DFT results

Task: estimate the r²SCAN result for Pca2₁ ZrO2 with Y on 6.25% and Ta on 6.25% of the cation sites (mechanically free, single Zr28Y2Ta2O64 SQS, monodomain, long axis as 1, polarization as 3, sign of P taken from the fluorite reference) (remark: not checked against measurements).
Answer: elastic constant C44 84 GPa, elastic constant C55 81 GPa and elastic constant C66 118 GPa